Computed values

[HSE] ordered Hf0.5Zr0.5O2 [Pc, monoclinic], lanthanum dopant on a hafnium site complexed with a lanthanum dopant on a zirconium site (La_Hf–La_Zr), alloy with ordered site occupancy: transition level above valence band (0/-2) = 1.16 eV, transition level below conduction band (0/-2) = 4.42 eV
[r2SCAN+rVV10 with HSE06 band edges] IrTe6Br3 [R-3c], interstitial H (remark: further charges may be stable): transition level above valence band (+1/-1) = 1.30 eV, transition level below conduction band (+1/-1) = 0.37 eV
[r2SCAN+rVV10 with HSE06 band edges] smirnite (Bi2O2(TeO3)), chlorine dopant on an oxygen site (Cl_O), 4c (0.21, 0.25, 0.35): transition level above valence band (+1/-1) = 2.75 eV, transition level below conduction band (+1/-1) = 0.39 eV
[r2SCAN with HSE06 band edges] YAgSe2 [P212121], Se vacancy, site 4a at 0.23 0.59 0.73 (remark: further charges may be stable): transition level above valence band (+2/0) = 0.70 eV, transition level below conduction band (+2/0) = 1.36 eV